DFT results

r2SCAN+rVV10 run on clean Si(001)-2×1, strained by −1.5% in its plane, reaction GeH4(g) → GeH3* + H* (dissociative adsorption) at the two atoms of one dimer (bare Si and bare Si), 2.29 nm² cell (remark: not checked against measurements) finished: precursor-state adsorption energy before reaction (negative = bound) = -0.46 eV, overall reaction energy, from the separated reactants to the product = -2.38 eV
ωB97M-V//r2SCAN+rVV10 run on amorphous SiO2 with 4.1 F/nm², ligand transfer F* + Al(CH3)3 → CH3* + AlF(CH3)2, which hands CH3 to a top Si atom (originally bonded to 3 O and 1 F), in-plane supercell area: 1.45 nm2 (remark: not checked against measurements; one patch of a glass that a learned potential made) finished: adsorption energy of the unreacted molecule (negative = exothermic) = -0.66 eV, overall reaction energy, separated reactants to separated products = -0.72 eV, E(adsorbed products) − E(separated reactants) = -1.40 eV, product desorption energy = 0.68 eV
RPBE//r2SCAN+rVV10 run on Si0.5Ge0.5(100)-(2×1), with one Cl on each dimer atom, etch step (*Si)SiCl3 + Cl(g) → *Si• + SiCl4(g) (Cl• breaking the last Si-Si back bond; once the site has reacted with 2 Cl2), 1.22 nm² cell (remark: not checked against measurements; includes the strain of a crowded layer; one random arrangement of the alloy; without the halogen atom's spin-orbit coupling) finished: adsorption energy of the unreacted molecule (negative = exothermic) = -0.18 eV
RPBE//r2SCAN+rVV10 run on α-AlF3(01-12) with a single AlF3 ad-unit, ligand transfer F* + Sn(acac)2 → acac* + SnF(acac), which hands acac to the added Al atom (originally bonded to 5 F), in-plane supercell area: 1.92 nm2 (remark: not checked against measurements) finished: adsorption energy of the unreacted molecule (negative = exothermic) = 0.58 eV, E(adsorbed products) − E(separated reactants) = -1.06 eV, energy of reaction from isolated reactants to desorbed products, with the surface in its most stable structure found = -0.05 eV
rev-vdW-DF2//r2SCAN+rVV10 run on β-Si3N4(0001) surface with 6.0 NH2/nm² and 6.0 NH/nm², reaction N-SiH2Cl* + H → N-SiHCl* + H2 (hydrogen abstraction by a radical; following N-H* + SiH2Cl2 → N-SiH2Cl* + HCl; the grafted Si is bonded to one NH of the surface), 1.50 nm² simulation cell (remark: not checked against measurements) finished: precursor-state adsorption energy before reaction (negative = bound) = -0.11 eV, reaction energy ΔE, separated reactants → separated products = -0.78 eV, reaction energy excluding product desorption (separated reactants to adsorbed products) = -0.83 eV, desorption energy of the gaseous product = 0.06 eV
rev-vdW-DF2//r2SCAN+rVV10 run on Ge(111), with one Cl on each top Ge atom, etch step (*Ge)3GeCl + NH3(g) → (*Ge)3Ge(NH2) + HCl(g) (NH3 replacing Cl), 1.25 nm² cell (remark: not checked against measurements) finished: adsorption energy of the pre-reaction complex (negative if exothermic) = -0.12 eV